Task: estimate the PW6B95-D3(BJ)//ωB97X-D3(BJ) result for the pre-reaction adduct of Rh(Me-amd)(CO)₂ and CH₃OH on the gas-phase oxidative-addition path to RhH(Me-amd)(CH₃O)(CO)₂ (singlet; Me-amd: N,N'-dimethylacetamidinate) (remark: not checked against measurements).
Answer: H_rel (298 K, separated reactants as zero) -21.7 kJ/mol

Q: What does PBE0-D3(BJ)//ωB97X-D3(BJ) give for the reactant complex (RC) of the protolysis RuCl₂(CO)₃(g) + HCOOH(g) → Ru(HCOO)Cl(CO)₃(g) + HCl(g) (in the singlet electronic state) (remark: not checked against measurements)?
A: The H_rel (298 K, separated reactants as zero) is -128.6 kJ/mol.